First-principles data

Sc₄PtAu₂Ga (space group R-3m), in the unit cell of Sc₄PtCu₂Ga
functional: TM
computed VBM–CBM gap: 0.00 eV

K2BaMnV2O8 (space group P-3m1), +2% biaxial strain in the (11-20) plane, other dimensions held
functional: r2SCAN meta-GGA
average distance from each atom to its closest neighbor: 1.964 angstrom
distance from vanadium to the closest atom in its first coordination shell: 1.685 angstrom
longest V–neighbour distance in the first coordination sphere: 1.739 angstrom

SiC (space group P-4m2)
functional: HSE06 hybrid DFT
density of states within about 0.2 eV of the Fermi energy: 0.167 states/eV per atom

La₂FeRu₂Ni (space group C2/m)
functional: MACE-MPA-0 (machine-learned potential)
lowest ω_opt(Γ) (< 0 if imaginary): 77.89 cm-1

D022 TaPd₃
functional: EAM (force field)
elastic constant C11: 204.5 GPa
elastic constant C12: 250.0 GPa
elastic constant C13: 171.7 GPa
elastic constant C33: 217.4 GPa
elastic constant C44: 53.70 GPa

TiPt7 (space group Fm-3m)
functional: PET-OMat-S (machine-learned potential)
modulus of rigidity (Hill average): 67.87 GPa
Hill Young's modulus EH: 185.5 GPa
elastic constant C11: 292.7 GPa
elastic constant C12: 202.1 GPa
elastic constant C44: 89.01 GPa
isotropic Poisson ratio (VRH): 0.367

Li₂KICl₂ (space group I-42m), in the unit cell of Li₂TlICl₂
functional: AM05
remark: doubtful
hole effective mass (harmonic mean over directions): 2.173 m₀

Sc₃RuIr₂Ga₃ (space group P-62m)
functional: r2SCAN meta-GGA
atomic volume: 16.6 Å^3/atom

RhSeBr (space group P3m1), in the unit cell of RhTeBr
functional: r²SCAN+rVV10
computed VBM–CBM gap: 1.11 eV

BaYMn₄P₄ (space group P4/mmm), at 6 GPa
functional: rMS-RPBEl
density of states within about 0.2 eV of the Fermi energy: 0.315 states/eV per atom
near-EF spin polarization: -6.13 %
maximum local spin moment: 1.830 μB

Cd₄ZnSe₅ (space group I-4), biaxially strained by -3.6% in the (001) plane, cell otherwise fixed
functional: HSE06 hybrid DFT
computed minimum direct band gap: 1.776 eV
hole effective mass (harmonic mean over directions): 0.276 m₀
E_strain: 29.28 meV atom⁻¹
mean biaxial stress (tension positive): -4.789 GPa

BaP2HfO6 (space group R-3m), on the lattice of BaB2HfO6
functional: r2SCAN meta-GGA
average distance from each atom to its closest neighbor: 1.769 angstrom
average nearest-neighbor distance at the 3-coordinate P site: 1.583 angstrom

TeF₆ (space group Im-3m), at 6 GPa
functional: HSE06+D3
atomic volume: 14.5 Å^3/atom

ilmenite-type CdSnO₃
functional: r²SCAN+D3(BJ)-ATM
atomic volume: 12.9 Å^3/atom

Mg3Zn3S4Se2 (space group P3m1), +1% uniaxial strain along [1-100]
functional: HSE06 hybrid DFT
average lateral strain: -0.309 %

ZnMoN₂ (space group P-6m2)
functional: HISS
remark: doubtful: it includes the strain energy of another functional's geometry
relative energy E_rel (reference: P63/mmc ordering): 451.9 meV atom⁻¹

Mo₃S₄Se₂ (space group P3m1)
functional: r²SCAN+D3(BJ)
atomic volume: 19.2 Å^3/atom

La₆InPb₂ (space group P-62m)
functional: PET-OMat-S (machine-learned potential)
heat of formation: -0.44 eV per atom

TiRh₂Al₅ (space group Cm), under uniaxial strain of -1.6% in the [001] direction
functional: DFT-LDA
density of states within about 0.2 eV of the Fermi energy: 0.525 states/eV per atom

Ge₃Bi₂Se₆ (space group R3m), at 0.5 GPa
functional: rev-vdW-DF2
density of states within about 0.4 eV of the Fermi energy: 0.213 states/eV per atom

Y₃RhAgPdGa₃ (space group P-6), +1.5% [11-20] uniaxial strain, lateral dimensions fixed
functional: HSE06 hybrid DFT
density of states within about 0.2 eV of the Fermi energy: 0.638 states/eV per atom
E_strain: 1.697 meV atom⁻¹
axial stress under uniaxial loading (tensile positive): 1.837 GPa

Fe₁₄CoCd (space group Cmmm)
functional: mBEEF
density of states within about 0.4 eV of the Fermi energy: 0.739 states/eV per atom
near-EF spin polarization: -61.28 %
maximum local spin moment: 2.756 μB

YbFe₂Ge₂ (space group I4/mmm), AFM, alternating (001) planes
functional: DFT (PBEsol)
atomic volume: 15.4 Å^3/atom

Ca₄Ag₃Ge (space group R-3m)
functional: PET-MAD-S 1.6 (machine-learned potential)
atomic volume: 24.5 Å^3/atom

CsInCuSe₂ (space group Cmme)
functional: r2SCAN meta-GGA
atomic volume: 31.0 Å^3/atom

Zr₈In₄Zn₃Ga (space group I4/mmm)
functional: PET-OMat-S (machine-learned potential)
atomic volume: 20.4 Å^3/atom

Gd₂B₃C₂ (space group Cmmm), under uniaxial strain of -0.75% in the [001] direction
functional: DFT (PBEsol)
density of states within about 0.2 eV of the Fermi energy: 0.324 states/eV per atom
near-EF spin polarization: -5.37 %
maximum local spin moment: 6.919 μB
E_strain: 0.416 meV atom⁻¹
axial stress under uniaxial loading (tensile positive): -1.514 GPa

Y3GaO6 (space group R3)
functional: CHGNet 0.3.0 (machine-learned potential)
atomic volume: 13.5 Å^3/atom

MgCd₂Zn₂O₅ (space group Cm)
functional: HSE06 hybrid DFT
computed VBM–CBM gap: 2.00 eV

Ru₃AlCo₃ (space group R3m), under uniaxial strain of -3.6% in the [0001] direction
functional: PBEsol+DMFT
remark: not the ground state
highest long-lived on-site d-electron moment in the paramagnetic (PM) phase: 0.779 μB
maximum short-time (τ = 0) d-shell moment: 1.636 μB
quasiparticle mass enhancement: 1.846

Zr2WTi2C5 (space group R3m), +1% uniaxial strain along [0001]
functional: DFT (PBEsol)
atomic volume: 11.1 Å^3/atom

MnPt₃ (space group P4/mmm)
functional: AM05
density of states within about 0.4 eV of the Fermi energy: 0.899 states/eV per atom
maximum local spin moment: 3.314 μB
measured: MnPt3 (Pm-3m): ordered moment 3.72 μB (for Mn, Mn site, incompletely ordered alloy, polarized neutron diffraction)